crystal, space group, case, theory, remark, electron affinity [eV]
Ga3AlPAs3, P3m1, "(11-20) surface, 9.9 Å film", HISS+SOC, -, 3.69
(11-20)-oriented trigonal RbCdInCl6 surface, "P312, no. 149", 10.0 Å film, DFT (r2SCAN), -, 3.92
(010)-oriented monoclinic Ta2SnO6 surface, "C2/m, no. 12", 7.7 Å film, DFT (r2SCAN), -, 2.87
(11-20)-oriented trigonal LaCuS2 surface, "P3m1, no. 156", 10.1 Å film, DFT (r2SCAN), -, 2.34
(110)-oriented tetragonal BeSiSb2 surface, "I-42d, no. 122", 12.3 Å film, LAK, -, 4.56
ZrGe2O6, -, "(10-11) film, about 12 Å thick (on the ordered crystal's own axes), with Se for the outermost O", hybrid DFT (HSE06), -, 3.31
(100)-oriented orthorhombic KH2MnPO5 surface, "Pmn2_1, no. 31", 11.3 Å film, DFT (r2SCAN), not the ground state, 1.64
(11-20)-oriented double perovskite La2FeCoO6 surface, "R-3, no. 148", 5.4 Å film, hybrid DFT (HSE06), -, 3.54